Simulation summary

RPBE//rev-vdW-DF2 run on the reaction RuOF4* → RuF4* + O* on Ru(0001) precovered with 15.7 Zn per nm², 1.02 nm² cell (remark: an adsorbed state may be short-lived; the barrier may be far too high, as the path may not begin at the reactant's lowest pose) finished: activation barrier relative to the adsorbed reactant = 0.94 eV
rev-vdW-DF2 run on reaction Rh(C2H4)2(Cp)* → Rh(C2H4)2* + (Cp)* on Rh(211) precovered with 7.9 NH per nm², supercell area of 1.78 nm² (remark: this method missed its lab check on clean surfaces' barriers) finished: activation barrier relative to the adsorbed reactant = 0.95 eV
RPBE//rev-vdW-DF2 run on breakdown of CH2CCHC* into CH2C* and CHC* on an Ir(111) surface carrying a preadsorbed C layer of 3.9 atoms per nm², supercell area of 1.03 nm² (remark: the layer rearranges into a higher form than its reference, and a lower one may exist; the search may have missed a lower arrangement of the layer) finished: activation barrier relative to the adsorbed reactant = 1.65 eV, transition-state energy relative to the separately adsorbed products = 1.08 eV, change in transition-state energy from the clean surface, with both energies relative to the gas = 1.09 eV
r²SCAN+rVV10//rev-vdW-DF2 run on MoO2Cl2* → MoOCl2* + O* on Mo(321) already carrying 5.4 × 10¹⁴ Si adatoms/cm², supercell area of 1.11 nm² (remark: the same calculation in rev-vdW-DF2 missed its lab check on clean surfaces' barriers; it may split as it lands) finished: activation barrier relative to the adsorbed reactant = 0.42 eV